Calculated properties

1. ordered Hf₀.₅Zr₀.₅SeTe in C2/m, monoclinic, -0.8% biaxial strain in the (100) plane: rVV10 lowest zone-centre optic mode frequency (negative when imaginary) 56.97 cm⁻¹
2. RbKCaO₂ in I4mm, tetragonal: MACE-MPA-0 (machine-learned potential) lowest zone-centre optic mode frequency (negative when imaginary) -119.4 cm⁻¹
3. Ba₂CaNbO₆ in C2/m, monoclinic, -4.5% uniaxial strain along [100]: DFT-r2SCAN lowest zone-centre optic mode frequency (negative when imaginary) 25.45 cm⁻¹
4. ordered Cd₀.₅Hg₀.₅Se₀.₅Te₀.₅ in R3m, rhombohedral: SevenNet-l3i5+D3(BJ) (machine-learned potential) lowest zone-centre optic mode frequency (negative when imaginary) 17.75 cm⁻¹
5. HfTa₃CN₃ in Amm2, orthorhombic: DFT-PBEsol lowest zone-centre optic mode frequency (negative when imaginary) 85.38 cm⁻¹
6. HfAgZn₂ in Fm3̄m, cubic: PBEsol+SOC lowest zone-centre optic mode frequency (negative when imaginary) 115.2 cm⁻¹
7. ordered In₁.₅Al₀.₅S₃ in Cm, monoclinic, +3.6% shear strain between [100] and [010]: rVV10 (remark: doubtful: the cells may differ in a second way, such as a distortion that only some of them made, so their differences needn't come from the stated change) lowest zone-centre optic mode frequency (negative when imaginary) 19.19 cm⁻¹
8. BaSn₂O₃ in C2/c, monoclinic: vdW-DF2 lowest zone-centre optic mode frequency (negative when imaginary) 42.93 cm⁻¹